When cation-anion co-doped m-Hf₀.₅Zr₀.₅O₂ (P21/c), Gd on 6.25% of cation sites, F on 3.12% of anion sites (stress-free, one quasi-random Hf15Zr15Gd2O62F2 cell) is calculated with r²SCAN+rVV10 (remark: not checked against measurements), the polycrystalline bulk modulus in the Hill approximation is 174 GPa and the shear modulus (Voigt–Reuss–Hill average) is 93 GPa.
We ran r²SCAN on an In atom (bonded to 5 O; 2.48 Å from the defect) at interstitial H (charge +1; as a hydroxyl; nearest metals Zn at 2.4 Å, Zn at 2.4 Å, In at 2.5 Å, Ga at 2.6 Å and Ga at 2.9 Å) in amorphous InGaZnO₄ quenched at 3 K/ps (remark: such values missed their lab check, which had only other elements; a learned potential made the glass; includes a lasting rearrangement of the glass) and found that its C_Q(¹¹⁵In) is 230 MHz and its electric field gradient asymmetry parameter is 0.20.
When the gas-phase abstraction Ru(cymene)(tmm) + OH → Ru(cyclo[C(CH(CH3)2)CHCHC(CH2)CHCH])(tmm) + H2O (cymene: p-cymene, tmm: trimethylenemethane) is calculated with ωB97M-V//ωB97X-D3(BJ), the Eckart transmission coefficient for the highest-energy transition state at 100 °C is 1, the Eckart transmission coefficient for the highest-energy transition state at 200 °C is 1, the Eckart transmission coefficient for the highest-energy transition state at 300 °C is 1 and the Eckart transmission coefficient for the highest-energy transition state at 400 °C is 1.
When the reaction NH2* → NH* + H* on Ru(0001) is calculated with rev-vdW-DF2 (remark: not checked against measurements), the energy of reaction with all species adsorbed separately is -0.68 eV.